Formula; Case; Functional; Remark; Result
SiH3SiH2SiH2 adsorbed on silicon-terminated RhSi(011) with the MnP structure (lattice axes b < a < c) and a precoverage of 8.8 Cl per nm²; supercell area of 1.58 nm²; rev-vdW-DF2; -; "minimum adsorbate–surface Si–Rh distance 2.38 Å; minimum adsorbate–surface H–Rh distance 1.63 Å; shortest Si_ads–Si_surf distance 2.87 Å; maximum Si–H bond distance in the adsorbate 1.85 Å; longest Si–Si bond in the adsorbed species 2.39 Å"
Si2H6 on F/Rh(111) at an F precoverage of 11.9 atoms/nm²; supercell area of 1.01 nm²; rev-vdW-DF2; "an adsorbed state may be short-lived; it may split as it lands"; "minimum adsorbate–surface Si–Rh distance 2.48 Å; minimum adsorbate–surface H–Rh distance 1.66 Å; maximum Si–H bond distance in the adsorbate 1.71 Å; Si-Si bond length of the adsorbed species 2.39 Å"